Computed values

polar Pca2₁ phase of ZrO2 with 25 cat.% Sn, stress-free, one quasi-random Zr24Sn8O64 cell, uniform polarization reversal with oxygen crossing the cation planes, through Pbcm by HSE06 on r2SCAN+rVV10 geometries -> calculated band gap (at the transition state) 4.63 eV
rock salt GaN with Ge on 12.5% of the cation sites and compensating vacancies on 4.17% of the cation sites, stress-free, one quasi-random Ga40Ge6N48 cell by r²SCAN (remark: the same calculation in HSE06 missed its lab check) -> calculated band gap (counting any defect levels) 1.30 eV
charge-compensated Y/Sc co-doped polar orthorhombic HfO2 (Pca2_1) with Y on 6.25% and Sc on 6.25% of cation sites and vacancies on 3.12% of O sites, stress-free, one quasi-random Hf28Y2Sc2O62 cell by HSE06 (remark: not checked against measurements) -> calculated band gap (counting any defect levels) 5.28 eV
polar orthorhombic (Pca21) HfO2 with Zr on 25% of the cation sites, with the dopants filling adjacent cation planes in turn, normal to the polar phase's c axis, stress-free, Hf24Zr8O64 cell by HSE06 on r2SCAN+rVV10 geometries -> calculated band gap (counting any defect levels) 5.73 eV